CoIr [P4/nmm] by SevenNet-l3i5 (machine-learned potential) => GH 106.9 GPa, isotropic Young's modulus in the Voigt–Reuss–Hill (VRH) scheme 274.6 GPa, elastic modulus C11 357.8 GPa, elastic modulus C12 106.9 GPa, elastic modulus C13 185.2 GPa, elastic modulus C33 246.2 GPa
RbFe2As2 (101) surface [I4/mmm], 10.7 Å thick by GGA-PBEsol => magnetic moment per atom 0.48 μB/atom
FeNiB2 (010) surface [P2_1/m], 4.5 Å thick by LDA (remark: doubtful: the k-mesh, or the interpolation on it, may be too coarse) => work function φ 5.43 eV
tungsten disilicide, (001) slab, thickness ≈ 8 Å, Ge substituted for the outermost Si by GGA-PBE => average DOS within approximately ±0.2 eV of the Fermi level 0.600 states/eV per atom
MgZn5Se3Te3 [P3m1], Se_i⁰ center, 36-atom simulation cell, with respect to the elemental phases by GGA-PBEsol => formation energy 0.76 eV
SnGe2N4 [P2_1/m] by r²SCAN => ΔEf 0.00 eV/atom
WMoGe2Si2, (100) film, about 8 Å thick (on the ordered crystal's own axes) by GGA-PBEsol => average DOS within approximately ±0.2 eV of the Fermi level 0.678 states/eV per atom
Au5CuSn6 (10-10) surface [P-3m1], 3.7 Å thick by GGA-PBEsol => mean NN distance 2.686 Å, height difference between the highest and lowest nuclei in the film 2.109 Å, shortest interatomic contact 2.602 Å